Calculated properties

compound  symmetry  case  functional  result
NaCaSbTe3  Cm, monoclinic  -  DFT-HSE06  calculated smallest direct gap 1.66 eV
NaMn2AlO6  R3  -  DFT-r2SCAN  theoretical density 4.54 g cm⁻³; crystal binding energy relative to isolated atoms 5.07 eV atom⁻¹
Mn(BF4)F  Cmc21, orthorhombic  -  r2SCAN+U  volume 15 Å3/atom
LaAg2BiTe4  P2/m, monoclinic  -  r2SCAN+rVV10  magnetization M 0.0 μ_B/atom
demicheleite-(I) (bismuth sulfoiodide)  Pnma, orthorhombic  -  rev-vdW-DF2  magnetization M 0.0 μ_B/atom
LuCmO3  R-3, rhombohedral  -  DFT-r2SCAN  E_f -3.6 eV atom⁻¹
Mg2HfO4  Imma, orthorhombic  -  r2SCAN+U  volume 12 Å3/atom
Ag2RuAsO6  P1, triclinic  -  DFT-r2SCAN  magnetization M 0.0 μ_B/atom
SrCa2P2  P63/mmc, hexagonal  -  HSEsol  calculated smallest direct gap 2.06 eV; theoretical density 2.69 g cm⁻³; energy relative to competing phases 62 meV per atom
Cr2BeB6  P6/mmm, hexagonal  no spin  DFT-r2SCAN  volume 7 Å3/atom
Ca2PbO4  Pbam  -  DFT-HSE06  calculated smallest direct gap 3.02 eV
KIn3Br4  R3m, rhombohedral  -  r2SCAN+rVV10  theoretical density 4.48 g cm⁻³; crystal binding energy relative to isolated atoms 2.87 eV atom⁻¹